Calculated properties

## ordered W₀.₂₅Mo₀.₇₅S₀.₇₅Se₁.₂₅ in P3m1, +3% biaxial strain in the (0001) plane
PBE+D3(BJ) results
CBM effective mass: 0.66 m_0

## Cd6ZnS7 in I-4m2, -3% biaxial strain in the (110) plane
LDA results
CBM effective mass: 0.12 m_0

## HfZrO4 in P-4m2
vdW-DF-C09 results
CBM effective mass: 0.82 m_0

## Hf₂LaNaO₆ in Amm2
GGA-PBEsol results
remark: doubtful
CBM effective mass: 0.74 m_0

## ordered GaTe₀.₂₅Se₀.₂₅S₀.₅, ultrathin sheet, +2% biaxial strain in its plane
r²SCAN results
CBM effective mass: 0.20 m_0

## ordered Cs₀.₅Rb₀.₅Cl in P4/mmm
AM05 results
CBM effective mass: 0.38 m_0

## HfTi3O8 in C2/m, -2% biaxial strain in the (100) plane
GGA-PBE results
remark: doubtful
CBM effective mass: 0.88 m_0

## alpha-rhombohedral B
r²SCAN results
remark: doubtful
CBM effective mass: 0.74 m_0
observed: B (β-rhombohedral, R-3m): electron mass = 4.5 m_e

## MnLi₂F₆ in P4₂/mnm, -0.8% biaxial strain in the (001) plane
RPBE results
remark: doubtful
CBM effective mass: 3.45 m_0

## Ruddlesden-Popper TiSr₂O₄ in I4/mmm
PW91 results
remark: doubtful
CBM effective mass: 0.64 m_0

## Sn₂TiS₆ in P3̄m1, +2.4% biaxial strain in the (0001) plane
PBE+D3(BJ) results
remark: doubtful
CBM effective mass: 0.45 m_0

## Al₂YScO₆ in P3̄m1, +1.6% biaxial strain in the (11-20) plane
LDA results
CBM effective mass: 0.43 m_0

## BiGaO₄ in P3₁21
GGA-PBE results
CBM effective mass: 0.40 m_0

## ScGe₂SbTe₅ in P3m1
GLLB-SC results
CBM effective mass: 0.58 m_0

## Sr2ZrHfO6 in P4/mmm
GGA-PBE results
CBM effective mass: 0.52 m_0

## ordered AlP₀.₂₅As₀.₅Sb₀.₂₅ in R3m
GGA-PBE results
CBM effective mass: 0.34 m_0